Calculated properties

monoclinic Cs2HgS2 [C2/m], start: r²SCAN by G₀W₀@r2SCAN → minimum direct band gap Eg (G0W0 on r2SCAN) 4.14 eV, ΔEg (direct minus fundamental, G0W0 from r²SCAN) 0.14 eV
triclinic Zn2AuSbO6 [P-1] by r2SCAN+rVV10 → ρ_calc 7.69 g/cm³, E_compound − E_competing phases 82 meV atom⁻¹, crystal binding energy relative to isolated atoms 3.94 eV per atom
CrHfTiO7 [R-3m] by r2SCAN+rVV10 → theoretical direct band gap 1.86 eV
hexagonal Fe7B3 [P6_3mc], u: 6.3, j: 0.76, double counting: fixed, bands: r2scan, kelvin: 600 by r2SCAN+DMFT at 600 K with U = 6.3 eV, J = 0.76 eV and a fixed double counting, paramagnetic → PM-state E_gap (DMFT) 0.0 eV, maximum persistent local magnetic moment along one axis in the paramagnetic state (DMFT) 0.78 μB, largest single-axis instantaneous local moment from dynamical mean-field theory 1.90 μB
In3Al2N5 [C2] by r²SCAN → formation energy from the elements -0.67 eV per atom
monoclinic NiSn2O5 [Pm] by r2SCAN+U+rVV10 (remark: the magnetic order is undecided) → largest site-resolved magnetic moment 1.67 μB, spontaneous magnetization 0.05 T, energy advantage of parallel spin alignment over the best alternative arrangement -88 meV per magnetic atom
cubic BeCo2O4 [Fd-3m] by r²SCAN → shear modulus 145 GPa, tensile modulus 364 GPa
CmTeI [Pmmn] by r2SCAN+rVV10 → formation energy from the elements -1.53 eV per atom
FeCoP [P-62m] by r²SCAN → volume per atom 10.8 A^3/atom
RbSr2AsI2 [P-6m2] by r²SCAN → volume per atom 39.9 A^3/atom
Sr3CoNbN4 [P-42m] by r²SCAN → formation energy from the elements -0.82 eV per atom
monoclinic CuNiRu2O6 [Pc] by r2SCAN+U → largest site-resolved magnetic moment 1.66 μB, spontaneous magnetization 0.00 T, abs(P(EF)) 0.00 %, energy advantage of parallel spin alignment over the best alternative arrangement -19 meV per magnetic atom
monoclinic Sc3O5 [C2/c] by r²SCAN → theoretical energy gap 4.04 eV
ZrB8 [I4/mmm] by r²SCAN → formation energy from the elements -0.06 eV per atom
triclinic BiCuVO6 [P-1] by r2SCAN+rVV10 → formation energy from the elements -1.54 eV per atom
monoclinic Nb2FeCo [Cm] by r²SCAN → volume per atom 14.5 A^3/atom
AgInSe2 [R-3m], (10-17) surface by r2SCAN+rVV10 → surface energy σ 0.52 J/m2
tetragonal V5B2As [I4/mcm] by GGA-PBEsol → ρ_calc 6.61 g/cm³, E_compound − E_competing phases -44 meV atom⁻¹, DOS at the Fermi level 0.35 per eV per atom
hexagonal ThFeCo4 [P-6m2] by r²SCAN → largest site-resolved magnetic moment 2.78 μB, spontaneous magnetization 1.12 T, abs(P(EF)) 79 %, energy advantage of parallel spin alignment over the best alternative arrangement 35 meV per magnetic atom
cubic B2S3 [I2_13] by r²SCAN → shear modulus 4 GPa, tensile modulus 11 GPa
monoclinic MnScTiO5 [P2_1/m] by r2SCAN+U (remark: the magnetic order is undecided) → net spin moment 0.50 μ_B/atom
Nb2FeC [R-3m] by GGA-PBEsol → largest site-resolved magnetic moment 1.91 μB, spontaneous magnetization 0.00 T, abs(P(EF)) 0.00 %, energy advantage of parallel spin alignment over the best alternative arrangement -20 meV per magnetic atom
triclinic Ag3GaSnO5 [P-1] by r2SCAN+rVV10 → theoretical direct band gap 0.64 eV
monoclinic CuGa2RhS5 [Pm] by r2SCAN+rVV10 → theoretical energy gap 1.07 eV
orthorhombic YMo2N5 [Pbcn] by r²SCAN → formation energy from the elements -0.71 eV per atom
rhombohedral KNbTe2 (10-17) [R-3m] by r²SCAN → ionization energy 3.23 eV
triclinic K3Mg4Ga4(NO)F24·H2O [P1] by HSE → theoretical energy gap including spin-orbit interaction 3.29 eV
triclinic NbAsO3 [P-1] by r2SCAN+rVV10 → ρ_calc 4.66 g/cm³, E_compound − E_competing phases 46 meV atom⁻¹, crystal binding energy relative to isolated atoms 5.90 eV per atom
triclinic Cu8Fe4Sc4Ti2O21 [P1] by r2SCAN+U (remark: the magnetic order is undecided) → largest site-resolved magnetic moment 4.02 μB, spontaneous magnetization 0.20 T, energy advantage of parallel spin alignment over the best alternative arrangement -153 meV per magnetic atom
monoclinic Mg6CrO7 [C2/m] by r²SCAN → bulk modulus B0 165 GPa
hexagonal RbAu [P6_3/mmc] by r²SCAN → formation energy from the elements -0.27 eV per atom
monoclinic Hf3O5 [P2_1] by PET-OMat, harmonic, on a structure that the potential relaxed and DFT didn't → lowest Γ-point optical phonon frequency from a machine-learned potential (negative if imaginary) 25 cm^-1, highest zone-centre mode wavenumber from an ML force field neglecting LO/TO splitting 749 cm^-1, phonon ω_min over cell-doubling q (ML potential, < 0 if imaginary) 12 cm^-1, most negative phonon frequency (MLIP, 0 if no imaginary modes) 0 cm^-1, upper limit of the phonon spectrum predicted by an ML potential 776 cm^-1, mean phonon frequency ⟨ω⟩ (MLIP) 336 cm^-1